Simulation summary

According to HSE12, a sheet of RhPoBr [C2/m] (2 layers) has a calculated electronic band gap of 1.93 eV. At the DFT (PBEsol) level, the (11-20) surface of Nb2VWC3 [R3m] (7.7 Å film) shows an electronic density of states near the Fermi level (within about 0.2 eV) of 0.570 states/eV per atom. According to HLE16, the neutral V_{P} defect (site 2 of 4) in monoclinic ordered Ga0.2Al0.8P0.8Sb0.2 [No. 8] (30-atom supercell) has a calculated widest gap in the density of states around EF of 0.314 eV and a calculated HOMO-LUMO energy gap ΔEHL of 0.000 eV. At the DFT (r2SCAN) level, a nanosheet of orthorhombic MnTeMoO6 [No. 18] (layer count 1) (remark: not the ground state) shows a net spin moment of 0.56 μ_B/atom. At the DFT (r2SCAN) level, the (110) face of orthorhombic Mo2RhNi [No. 47] (11.0 Å thick) shows an electronic density of states near the Fermi level (within about 0.2 eV) of 0.992 states/eV per atom. According to DFT (r2SCAN), Mg substituting for Sc in rock-salt ScS [Fm-3m] (1 in 16) has a substitution energy of 1.08 eV. According to HLE17, orthorhombic MgCd2SSe2 [No. 44] has an electron band mass of 0.21 m0. At the DFT (r2SCAN) level, trigonal IrRh6Co7 [No. 156] (remark: doubtful: it includes the strain energy of another functional's geometry) shows a formation enthalpy of 0.05 eV atom⁻¹. According to DFT (r2SCAN), Pt substituting for Co (next to 7 Si) in Ru3Co5Si8 [R3] (1 in 10) has a DOS spin polarization near EF of -34.93 %, a total spin magnetic moment of the cell of 5.007 μB and a highest spin magnetic moment among all atomic sites of 0.922 μB. At the r2SCAN+SOC level, hexagonal Sr8Cu7Pd [No. 187] (distant dopant pair) shows an electronic density of states near the Fermi level (within about 0.4 eV) of 0.567 states/eV per atom. At the SevenNet-0 (machine-learned potential) level, Ta4V2MnCo5 [Amm2] shows a formation enthalpy of -0.27 eV atom⁻¹. According to hybrid DFT (HSE06), the neutral Ga_{N} defect (site 2 of 7) in monoclinic Ga6AlN7 [No. 8] (28-atom supercell) (remark: doubtful: the moment doesn't fit the electron count, so bands are partly filled on this k-mesh) has a calculated widest gap in the density of states around EF of 1.363 eV, a calculated HOMO-LUMO energy gap ΔEHL of 0.000 eV, a total spin magnetic moment of the cell of 1 μB and a highest spin magnetic moment among all atomic sites of 0.167 μB.